First-principles data

At the r2SCAN level, the (101) surface plane of tetragonal Al5 Cu2 [I4/mmm] (8.3 Å thick film) shows a work function of 4.1 eV.
According to HISS, the (110) surface of Fe3CoPt4 [P4/mmm] (9.5 Å film) (remark: doubtful: the cells may be in different spin or electronic states, so their differences needn't come from the stated change) has a work function of 4.6 eV.
At the r2SCAN level, a thin (001)-oriented layer of Al1 Ga1 Sc1 (thickness ≈ 8 Å, indices referred to the ordered cell, Ge substituted for the outermost Ga) shows a work function of 3.1 eV.
According to PBEsol, the (101) surface plane of tetragonal Al5 Co2 Ni2 Rh1 [P4/mmm] (5.6 Å thick film) has a work function of 4.2 eV.
At the PBEsol level, the (11-20) surface of Hf3O [P6322] (5.5 Å film) shows a work function of 3.3 eV.
At the HSE06 level, the (100) surface plane of orthorhombic Al5 Ba1 Ni1 Pt1 [Imm2] (8.2 Å thick film) shows a work function of 3.8 eV.
According to HSE06, the (100) surface plane of tetragonal Ni1 Ru1 W2 [I4/mmm] (3.8 Å thick film) has a work function of 4.3 eV.
According to LDA+SOC, the (100) surface plane of tetragonal P1 S1 U1 [P4/nmm] (11.1 Å thick film) (remark: doubtful) has a work function of 4.0 eV.
According to HSE06, the (100) surface plane of tetragonal B1 Pt1 [I4/mmm] (5.7 Å thick film) (remark: doubtful) has a work function of 4.9 eV.
At the HSEsol level, the (010) surface of Ir5Pt [Cmmm] (11.6 Å film) shows a work function of 5.9 eV.
According to LDA, the (100) surface plane of orthorhombic Cl2 Cu1 Li4 N1 [Immm] (9.0 Å thick film) has a work function of 3.3 eV.
According to LDA, an ultrathin sheet of monoclinic Cu1 Ge1 O3 [C2/m] (N = 2 layers) (remark: not the ground state; doubtful: the run may have ended in a false, metastable or unconverged electronic or spin state) has a work function of 6.6 eV.
According to r2SCAN, the (010) surface plane of orthorhombic Ca3 In2 Mg2 [Immm] (10.0 Å thick film) has a work function of 3.5 eV.
According to r2SCAN+rVV10, the (100) surface plane of tetragonal Ba1 Ir1 Ni1 Si2 [I-4m2] (4.0 Å thick film) has a work function of 4.3 eV.
At the LDA level, a (001) film of Y2Sb (about 8 Å thick, with Er for the outermost Y) shows a work function of 2.6 eV.
According to r2SCAN+SOC, the (10-10) surface plane of hexagonal Al3 Au1 Rh2 Zr3 [P-62m] (6.3 Å thick film) has a work function of 3.9 eV.